Calculated properties

When Zr2N [P-3m1] is calculated with r²SCAN, the nearest neighbours (Zr–N) is 2.28 Å. We ran r²SCAN on Ca2Pd3Sn [R-3m] and found that its electrons per atom (filled shells, Pd 4d) is 9.5, its band centre from the Fermi level (filled shells, Pd 4d) is -3.14 eV, its electrons per atom (filled shells, Sn 5s) is 1.4, its band centre from the Fermi level (filled shells, Sn 5s) is -8.19 eV, its electrons per atom (filled shells, Sn 5p) is 3.3 and its band centre from the Fermi level (filled shells, Sn 5p) is -3.11 eV. We ran r²SCAN on Sr2Cu3As4 [P-4m2] and found that its resistivity times mean free path along worst axis is 57.1 ×10⁻¹⁶ Ω m². When Ba3SrSb2O9 [P-3m1] is calculated with r²SCAN, the bulk over shear modulus is 1.71, the longitudinal sound speed is 5.64 km/s, the transverse sound speed is 3.23 km/s, the mean sound speed is 3.59 km/s, the Debye temperature is 431 K and the minimum lattice thermal conductivity is 1.1 W/(m K).